Heusler Co2TiGa, (100) surface plane, terminated by 2 Co, with TiGa beneath
functional: r²SCAN
E_vac − EF: 4.3 eV

SrAuAl2 [Cmcm], (001) surface, ending in Al over SrAu
functional: r²SCAN
surface formation energy: 1.1 J/m²

β-lead(II) oxide, nitrogen substitutional on oxygen (N_O)
functional: HSE
triple donor level (2+/3+) above Ev: 1.12 eV
triple donor level (2+/3+) below Ec: 1.84 eV

HgCd7Te8 [F-43m], interstitial Te
functional: HSE
E_ZPL (electron capture, initial charge +1): 0.97 eV
lattice relaxation energy for electron capture by the +1 charge state: 0.18 eV
mean phonon energy Eph for capture of an electron by the +1 charge state: 15 meV
lower bound to the Huang-Rhys S factor for electron capture at a centre in charge state +1: 12.5
classical activation energy for non-radiative electron capture by a centre of charge +1: 0.86 eV
luminescence band maximum for radiative capture of an electron by the defect with charge +1: 0.79 eV